Computed values

SrCu2S2 (space group I4/mmm) | PET-OMat-S (machine-learned potential) | formation energy -0.91 eV atom⁻¹
Ir3Te5Se (space group Cm) | DFT (r2SCAN) | mean nearest-neighbour (NN) distance of tellurium for a coordination number of 3 2.658 Å | mean nearest-neighbour (NN) distance of selenium for a coordination number of 3 2.554 Å